formula & method & remark & result \\
\hline
CH$_3$NH$_2$(a) → CH$_3$NH(a) + H(a) on the Mo(321) facet & harmonic transition-state theory on RPBE//rev-vdW-DF2 & - & log10 of the forward rate constant in s⁻¹ (200 °C) 6.4; log10 of the forward rate constant in s⁻¹ (300 °C) 7.5; log10 of the forward rate constant in s⁻¹ (400 °C) 8.2; log10 of the backward rate constant in s⁻¹ (300 °C, per site at unit coverages) -3.5; log10 of the reaction probability per collision from the gas (300 °C) -2.5 \\
the reaction CH3C(C)CHC(CH2)CH2* + O* → CH3C(C)CC(CH2)CH2* + OH* on Ru(10-15) & harmonic transition-state theory on RPBE//rev-vdW-DF2 & - & log10 of the forward rate constant in s⁻¹ (200 °C, per site at unit coverages) -4.2; log10 of the forward rate constant in s⁻¹ (300 °C, per site at unit coverages) -1.1; log10 of the forward rate constant in s⁻¹ (400 °C, per site at unit coverages) 1.1; log10 of the backward rate constant in s⁻¹ (300 °C, per site at unit coverages) 1.9 \\
C$_2$H$_2$(a) → CHC(a) + H(a) on the Ir(211) facet & harmonic transition-state theory on rev-vdW-DF2 & this method missed its lab check on barriers & log10 of the forward rate constant in s⁻¹ (200 °C) 9.3; log10 of the forward rate constant in s⁻¹ (300 °C) 10.0; log10 of the forward rate constant in s⁻¹ (400 °C) 10.6; log10 of the backward rate constant in s⁻¹ (300 °C, per site at unit coverages) 5.5; log10 of the reaction probability per collision from the gas (300 °C) 0.0 \\